Calculated properties

r2SCAN gives an Y substitutional on La (Y_La) in hexagonal lanthanum(III) oxide (space group P-3m1) (1 in 12) a unit cell dimension a of 3.910 Å, a lattice parameter c of 6.095 Å, an average bond length at the dopant site (7 nearest neighbors) of 2.428 Å and a relative variation of the volume per atom of -1.468 %.